{"formula": "dehydrated a-SiO2 (strained, exposed Si sites, 1.4 free OH nm⁻²)", "case": "C atom (bonded to H and 2 C; C-C 1.37 to 1.44 Å) of intact adsorbed MgCp2, coverage 0.69 per nm²", "xc": "HSE06 ΔSCF on r2SCAN+rVV10 geometries", "remark": "not checked against measurements; one small patch, and a learned potential made the glass; the surface is metastable, as it has a lower form; partly dissociated, with a bond stretched by over 18%; at best metastable, as a reacted form is lower", "C 1s XPS chemical shift vs. C bonded to H, 2 C and Mg in gaseous Cp2Mg [eV]": 1.42}
{"formula": "pristine β-Si3N4(10-10)", "case": "C atom (in C2H6N; bonded to 3 H and N; one of 2 alike) of reacted Hf(NMe2)4 (split into C6H17HfN3 (on N and Si), H (on N) and C2H6N (on Si)), coverage 0.76 per nm²", "xc": "HSE06 ΔSCF on r2SCAN+rVV10 geometries", "remark": "not checked against measurements; other products may be lower", "C 1s CLS referenced to C bonded to 3 H and N in free Hf(NMe2)4, average of 8 like atoms [eV]": 0.67}
{"formula": "hydroxylated m-HfO2(-111) slab with 2.3 singly coordinated and 2.3 bridge-bonded OH groups per nm² of surface", "case": "C atom (bonded to 3 H and C; one of 4 alike) of intact adsorbed SiH3(NiPr2), coverage 0.76 per nm²", "xc": "r2SCAN ΔSCF on r2SCAN+rVV10 geometries", "remark": "not checked against measurements", "ΔBE(C 1s) vs. C bonded to 3 H and C in SiH3(NiPr2)(g) [eV]": -0.77, "initial-state C 1s CLS vs. C with 3 H and one C as nearest neighbors in SiH3(NiPr2) vapor [eV]": 0.10}
{"formula": "bare, unpassivated (0001) surface of the α polymorph of Al2O3", "case": "C atom (in C2H7OSi; bonded to 3 H and Si; one of 2 alike) of reacted SiMe3(OH) (split into C2H7OSi (on Al and O) and CH3 (on Al)), coverage 0.73 per nm²", "xc": "HSE06 ΔSCF on r2SCAN+rVV10 geometries", "remark": "not checked against measurements; other products may be lower", "core-level C 1s binding-energy shift (relative to C bonded to 3 H and Si in gaseous SiMe3(OH)) [eV]": -0.37}